{"formula": "GeS", "sg": "Imma", "xc": "rev-vdW-DF2", "calculated band-gap energy [eV]": 0.00, "measured": "GeS (Pnma): band gap 1.77 eV (298 K)"}
{"formula": "Pb2IrCa", "sg": "Cmcm, orthorhombic", "case": "biaxially strained by +2% in the (001) plane", "xc": "r2SCAN+rVV10", "calculated band-gap energy [eV]": 0.00}
{"formula": "Co8WTiTa2", "sg": "P-4m2, tetragonal", "xc": "AM05", "calculated band-gap energy [eV]": 0.00}
{"formula": "ZnZr5", "sg": "P4/mmm, tetragonal", "xc": "MS-PBEl", "calculated band-gap energy [eV]": 0.00}
{"formula": "cubic ZrO2", "sg": "Fm-3m", "xc": "HSEsol", "calculated band-gap energy [eV]": 5.01, "measured": "band gap 5.7 eV (cubic)"}
{"formula": "Sn2Ge3Se2Te3", "sg": "Imm2, orthorhombic", "case": "+3% axial strain along [001] at fixed cross-section", "xc": "r2SCANh", "calculated band-gap energy [eV]": 0.49}
{"formula": "BiCoLa4Sb", "sg": "Amm2, orthorhombic", "xc": "PBEsol", "calculated band-gap energy [eV]": 0.00}
{"formula": "CCl3F3Ge", "sg": "C2/m", "case": "+1% uniaxial strain along [100]", "xc": "GW (G0W0 from r2SCAN)", "calculated band-gap energy [eV]": 8.76}